Simulation summary

## an O vacancy with added 2 H near the interface of amorphous Al2O3 on amorphous In3GaZn2O8, 0.4 Å into the amorphous Al2O3 from interface 2
HISS results
remark: one site in one model; shallow levels aren't counted; the passivant doesn't stay bonded at the defect; the defect moves or rebonds away from this site; includes a wider rearrangement of the stack; its depth differs with its charge
thermodynamically stable charge state with E<sub>F</sub> at the valence band maximum of amorphous In<sub>3</sub>GaZn<sub>2</sub>O<sub>8</sub>: 4 e
q at E<sub>F</sub> = E<sub>CBM</sub> of amorphous In<sub>3</sub>GaZn<sub>2</sub>O<sub>8</sub>: 2 e

## O interstitial near the amorphous HfO<sub>2</sub>/amorphous In<sub>3</sub>GaZn<sub>2</sub>O<sub>8</sub> interface, 0.9 Å into the amorphous HfO2 from interface 1, bonded to 2 Hf + 1 O at charge +1, bonded to 1 Hf + 1 In + 1 Zn at charge -2
HISS results
remark: one site in one model; shallow levels aren't counted
thermodynamically stable charge state with E<sub>F</sub> at the valence band maximum of amorphous In<sub>3</sub>GaZn<sub>2</sub>O<sub>8</sub>: 1 e
q at E<sub>F</sub> = E<sub>CBM</sub> of amorphous In<sub>3</sub>GaZn<sub>2</sub>O<sub>8</sub>: -2 e